Task: estimate the RPBE on r2SCAN geometries result for Ta-site Ir in amorphous Ta75Si25 (average over sites) (remark: not checked against measurements; a learned potential made the glass).
Answer: formation energy of the substitutional atom, bulk Ir and Ta references -1.10 eV